First-principles data

| Crystal | System | Functional | Remark | Core-level Ti 2p3/2 binding energy (from the Fermi level, calibrated to one measured line) [eV] |
|---|---|---|---|---|
| bare TiN(100) | surface Ti atom (bonded to 5 N, and to C of the adsorbate; 0.1 Å above the adsorbate-free surface's top heavy atom; one of 2 alike) beside the adsorbed product of the step AlMe2* → AlMe* + Me* (earlier: AlMe3 monomer dissociates at its bond to Me), coverage 0.86 per nm² | PBEsol ΔSCF on r²SCAN+rVV10 geometries | its lab check passed, but had no case like this; the program warned about the relaxation's electronic state; its calibration, in a metal, may not carry over; the product may have lower forms | 455.02 |